Simulation summary

* dissociative electron attachment to gas-phase WH$_2$F$_3$ yielding H⁻ and WHF$_3$: ωB97M-V//ωB97X-D3(BJ) (remark: not checked against measurements) E$_{th}$ (thermochemical, 0 K) 1.35 eV
* neutral loss of OH on electron ionization of gaseous GeCl$_2$(OH)$_2$ (products: GeCl$_2$(OH)⁺ + OH + 2 e⁻): CCSD(T)//ωB97X-D3(BJ) (remark: not checked against measurements) E$_{th}$ (thermochemical, 0 K) 12.57 eV
* dissociative electron attachment to gas-phase Ru(CO)$_4$(PF$_3$) producing Ru(CO)$_3$(PF$_3$)⁻ and CO: r2SCAN-D4//ωB97X-D3(BJ) (remark: not checked against measurements) E$_{th}$ (thermochemical, 0 K) -0.69 eV
* electron-induced dipolar dissociation (DD) of an isolated NiI molecule into Ni⁺ and I⁻: CCSD(T)//ωB97X-D3(BJ) (remark: not checked against measurements) E$_{th}$ (thermochemical, 0 K) 7.53 eV
* dissociative (e,2e) reaction of gas-phase SF$_5$Cl leading to neutral SF$_5$ and the Cl⁺ ion: CCSD(T)//ωB97X-D3(BJ) (remark: not checked against measurements) E$_{th}$ (thermochemical, 0 K) 15.43 eV
* gas-phase dissociative electron attachment e⁻ + TeHMe → TeMe + H⁻: PBE0-D3(BJ)//ωB97X-D3(BJ) (remark: not checked against measurements) E$_{th}$ (thermochemical, 0 K) 2.04 eV
* the gas-phase dissociative ionization e⁻ + GeMeI2 → GeMeI⁺ + I + 2 e⁻: ωB97M-V//ωB97X-D3(BJ) (remark: not checked against measurements) E$_{th}$ (thermochemical, 0 K) 9.80 eV
* electron-impact ion-pair formation from gas-phase BBr$_2$ giving BBr⁺ and Br⁻: ωB97M-V//ωB97X-D3(BJ) (remark: not checked against measurements) E$_{th}$ (thermochemical, 0 K) 9.08 eV
* dissociative electron attachment to gas-phase Rh(OH)$_2$ producing Rh(OH)⁻ and OH: r2SCAN-D4//ωB97X-D3(BJ) (remark: not checked against measurements; a ground state's spin is unsure) E$_{th}$ (thermochemical, 0 K) 2.30 eV
* gas-phase ion-pair formation e⁻ + AlPhCl2 → AlCl2⁻ + Ph⁺ + e⁻: B2GP-PLYP-D3(BJ)//ωB97X-D3(BJ) (remark: not checked against measurements) E$_{th}$ (thermochemical, 0 K) 9.99 eV
* MnBr$_2$⁻ formation by electron attachment to gas-phase MnOBr$_2$ with loss of a neutral oxygen atom: PBE0-D3(BJ)//ωB97X-D3(BJ) (remark: not checked against measurements) E$_{th}$ (thermochemical, 0 K) 0.88 eV
* the gas-phase ion-pair formation e⁻ + BCl → B⁺ + Cl⁻ + e⁻: ωB97M-V//ωB97X-D3(BJ) (remark: not checked against measurements) E$_{th}$ (thermochemical, 0 K) 10.00 eV
* gas-phase dissociative electron attachment e⁻ + ZnEt(NEt2) → Zn(NEt2) + C2H5⁻: ωB97M-V//ωB97X-D3(BJ) (remark: not checked against measurements) E$_{th}$ (thermochemical, 0 K) 3.28 eV
* gas-phase dissociative electron attachment e⁻ + tBuCl → tBu⁻ + Cl, parent molecule: tert-butyl chloride: B2GP-PLYP-D3(BJ)//ωB97X-D3(BJ) (remark: not checked against measurements) E$_{th}$ (thermochemical, 0 K) 3.65 eV
* gas-phase ion-pair formation e⁻ + ScCl2(OEt) → ScCl(OEt)⁺ + Cl⁻ + e⁻: B2GP-PLYP-D3(BJ)//ωB97X-D3(BJ) (remark: not checked against measurements) E$_{th}$ (thermochemical, 0 K) 8.04 eV
* YH$_2$⁻ formation by electron attachment to gas-phase YH$_3$ with loss of a neutral hydrogen atom: CCSD(T)//ωB97X-D3(BJ) (remark: not checked against measurements; spin-contaminated) E$_{th}$ (thermochemical, 0 K) 2.04 eV
* the gas-phase ion-pair formation e⁻ + SnMe3(dmp) → SnMe3⁻ + dmp⁺ (rearranged) + e⁻, dmp: 3-dimethylaminopropyl: B2GP-PLYP-D3(BJ)//ωB97X-D3(BJ) (remark: not checked against measurements) E$_{th}$ (thermochemical, 0 K) 6.27 eV
* the gas-phase dissociative electron attachment e⁻ + BCl2(OMe) → BCl(OMe)⁻ + Cl: ωB97M-V//ωB97X-D3(BJ) (remark: not checked against measurements) E$_{th}$ (thermochemical, 0 K) 4.23 eV
* gas-phase ion-pair formation e⁻ + IrCp(CO)(NH3) → Ir(CO)(NH3)⁺ + Cp⁻ + e⁻: B2GP-PLYP-D3(BJ)//ωB97X-D3(BJ) (remark: not checked against measurements) E$_{th}$ (thermochemical, 0 K) 8.99 eV
* the gas-phase dissociative electron attachment e⁻ + VOBr2 → VBr2 + O⁻: B2GP-PLYP-D3(BJ)//ωB97X-D3(BJ) (remark: not checked against measurements) E$_{th}$ (thermochemical, 0 K) 4.83 eV
* ZrH$_2$Cl⁻ formation by electron attachment to gas-phase ZrH$_2$Cl$_2$ with loss of a neutral chlorine atom: r2SCAN-D4//ωB97X-D3(BJ) (remark: not checked against measurements; a ground state's spin is unsure) E$_{th}$ (thermochemical, 0 K) 4.10 eV
* electron-impact ion-pair formation from gas-phase SbOBr giving SbBr⁺ and O⁻: ωB97M-V//ωB97X-D3(BJ) (remark: not checked against measurements) E$_{th}$ (thermochemical, 0 K) 11.03 eV
* gas-phase ion-pair formation e⁻ + CH2(SiMe3)2 → (CH3)2SiCH2Si(CH3)3⁺ (rearranged) + CH3⁻ + e⁻, parent molecule: bis(trimethylsilyl)methane: r2SCAN-D4//ωB97X-D3(BJ) (remark: not checked against measurements) E$_{th}$ (thermochemical, 0 K) 9.46 eV
* gas-phase dissociative ionization e⁻ + OEt → MeCHO⁺ + H + 2 e⁻, parent molecule: ethoxyl radical: r2SCAN-D4//ωB97X-D3(BJ) (remark: not checked against measurements; a structure keeps a stray imaginary mode) E$_{th}$ (thermochemical, 0 K) 10.72 eV
* gas-phase dissociative ionization e⁻ + Ir(chd) → Ir⁺ + chd + 2 e⁻, chd: 1,3-cyclohexadiene: r2SCAN-D4//ωB97X-D3(BJ) (remark: not checked against measurements; includes a large, rough spin-orbit shift; a ground state's spin is unsure) E$_{th}$ (thermochemical, 0 K) 11.49 eV
* gas-phase reaction e + SnCl$_3$(NSi$_2$H$_6$) → SnCl$_3$ + NSi$_2$H$_6$⁺ + 2e with rearrangement of the cation: PBE0-D3(BJ)//ωB97X-D3(BJ) (remark: not checked against measurements) E$_{th}$ (thermochemical, 0 K) 9.02 eV
* the gas-phase dissociative ionization e⁻ + SiHMe(OEt) → SiHMe + OEt⁺ (rearranged) + 2 e⁻: r2SCAN-D4//ωB97X-D3(BJ) (remark: not checked against measurements) E$_{th}$ (thermochemical, 0 K) 10.29 eV
* the gas-phase dissociative electron attachment e⁻ + CF2BrCF2Br → CF2BrCFBr + F⁻, parent molecule: 1,2-dibromotetrafluoroethane: PBE0-D3(BJ)//ωB97X-D3(BJ) (remark: not checked against measurements) E$_{th}$ (thermochemical, 0 K) 1.48 eV
* gas-phase dissociative ionization e⁻ + (SiMe2OMe)2O → CH3Si(O)(CH3)OSi(CH3)2OCH3 + CH3⁺ + 2 e⁻, parent molecule: 1,3-dimethoxytetramethyldisiloxane: ωB97M-V//ωB97X-D3(BJ) (remark: not checked against measurements) E$_{th}$ (thermochemical, 0 K) 13.71 eV
* electron-induced dipolar dissociation of gaseous SnH2(OH)2 into H⁻ and SnH(OH)2⁺: CCSD(T)//ωB97X-D3(BJ) (remark: not checked against measurements) E$_{th}$ (thermochemical, 0 K) 10.04 eV
* gas-phase dissociative electron attachment e⁻ + Al(MeCp)Me2 → AlMe2⁻ + MeCp: B2GP-PLYP-D3(BJ)//ωB97X-D3(BJ) (remark: not checked against measurements) E$_{th}$ (thermochemical, 0 K) 2.53 eV
* dissociative electron attachment to gas-phase H$_3$PO$_4$ yielding H⁻ and HOPO$_2$OH, parent molecule: phosphoric acid: CCSD(T)//ωB97X-D3(BJ) (remark: not checked against measurements) E$_{th}$ (thermochemical, 0 K) 4.18 eV